Calculated properties

Compound & Space group & System & Method & Remark & Substitution energy [eV] \\
\hline
BaAg2SiSe2Te2 & Fmm2, orthorhombic & Br_Se, 1 of 8 replaced & r2SCAN & doubtful & 0.69 \\